DFT results

1. C11b-phase MoSi2 bicrystal boundary of symmetric tilt type, with grain boundary plane (1 1 10) and rotation axis [1-10]: RPBE (remark: not checked against measurements) interfacial energy of the grain boundary 2.018 J m-2
2. Σ21 (111) twist grain boundary in fcc Rh: r2SCAN meta-GGA (remark: this method missed its lab check) specific grain boundary energy 0.679 J m-2, excess volume per unit area 0.10 angstrom
3. the Σ15 (5-12)[11-2] symmetric tilt grain boundary in CsCl-type IrAl: DFT (PBEsol) (remark: not checked against measurements) interfacial energy of the grain boundary 1.533 J m-2
4. (0 1 -1)/(-4 5 -1) asymmetric tilt grain boundary with a 49.1° misorientation about [111] in fcc Ir: DFT (PBEsol) (remark: not checked against measurements) specific grain boundary energy 1.91 J m-2
5. the asymmetric 48.2° grain boundary (5 -7 1)/(-1 -1 1) (Σ15) in fluorite NiSi2: r2SCAN meta-GGA (remark: not checked against measurements) specific grain boundary energy 0.95 J m-2
6. Σ11 (554)/(-1-18)[1-10] asymmetric tilt grain boundary in bcc Ta: DFT (PBEsol) (remark: the same calculation in r2SCAN missed its lab check; may depend on the cell's size) interfacial energy of the grain boundary 1.527 J m-2
7. Σ = 51 (551) STGB (tilt axis [1-10]) in fcc-Cu: RPBE (remark: the same calculation in r2SCAN missed its lab check) interfacial energy of the grain boundary 0.646 J m-2
8. the (-103) twin boundary in monoclinic HfO2: DFT (PBEsol) (remark: not checked against measurements; a lower structure may exist; may depend on the cell's size) interfacial energy of the grain boundary 1.512 J m-2
9. Σ13 (431)[-111] symmetric tilt grain boundary in bcc W: r2SCAN meta-GGA (remark: this method missed its lab check) specific grain boundary energy 2.544 J m-2, excess volume per unit area 0.31 angstrom
10. (301) twinning boundary in the MnP-type phase of NiSi: r2SCAN meta-GGA (remark: not checked against measurements) specific grain boundary energy 0.71 J m-2, excess volume per unit area 0.18 angstrom
11. twin boundary parallel to (-312) in β-phase Ga2O3: DFT (PBEsol) (remark: not checked against measurements; a lower structure may exist) interfacial energy of the grain boundary 1.263 J m-2
12. the Σ51 (117)[1-10] symmetric tilt grain boundary in fcc Al: RPBE (remark: the same calculation in r2SCAN missed its lab check) interfacial energy of the grain boundary 0.450 J m-2